Zr2RuHg [P4/mmm] / optB86b-vdW / lowest optical phonon frequency at Γ (imaginary shown as negative): 78.95 cm⁻¹
CsZn4BiAs2 [P4/mmm], -2% uniaxial strain along [001] / TASK / theoretical smallest direct gap: 0.284 eV
Sn2TeS2 [C2/m] / optPBE-vdW / atomic volume: 27.5 Å³/atom
CsYTlInI6 [R3] / evGW0@r2SCAN / theoretical VBM–CBM gap: 4.49 eV
orthorhombic HgBe3S2Se2 [Cmm2, no. 35] / DFT (r2SCAN) / electron effective mass m*: 0.20 mₑ
orthorhombic HfZn2Ga intermetallic [F222, no. 22] / r2SCAN+SOC / average DOS within approximately ±0.4 eV of the Fermi level: 0.615 states/eV per atom
trigonal ordered Mg0.25Hg0.25Zn0.5Se [P3m1, no. 156] / ωB97X / theoretical VBM–CBM gap: 5.54 eV
Sn3Ge8C [P3m1] / DFT (PBEsol) / atomic volume: 23.8 Å³/atom
orthorhombic ordered CdS0.25Se0.5Te0.25 [Pmm2, no. 25] / MACE-MPA-0 (machine-learned potential) / compression modulus: 40 GPa
tetragonal SrPdAl3 intermetallic [I4mm, no. 107] / HISS / average DOS within approximately ±0.2 eV of the Fermi level: 0.331 states/eV per atom
rhombohedral calcium iridium arsenide Ca2Ir3As [R-3m, no. 166] / hybrid DFT (HSE06) / theoretical VBM–CBM gap: 0.00 eV
tetragonal niobium titanium germanide NbTiGe [I4/mmm, no. 139], in the HfTiGe lattice / HSE12s / theoretical VBM–CBM gap: 0.00 eV
orthorhombic NiCuAl intermetallic [Amm2, no. 38], in the NiCuGa lattice / SevenNet-l3i5 (machine-learned potential) (remark: without LO-TO splitting) / highest phonon wavenumber at q = 0 (without LO–TO splitting): 389 cm⁻¹
monoclinic Sb2TlO4F [C2/m, no. 12] / DFT (r2SCAN) / directionally averaged hole effective mass (harmonic mean): 0.845 mₑ
trigonal Ir2Ni intermetallic [P-3m1, no. 164], +2% [11-20] uniaxial strain / rMS-RPBEl / net spin moment: 0.12 μ_B/atom
rhombohedral ordered In0.2Al0.8P [R3m, no. 160], at 1.5 GPa / PET-OMAD-S (machine-learned potential) / lowest optical phonon frequency at Γ (imaginary shown as negative): 47.06 cm⁻¹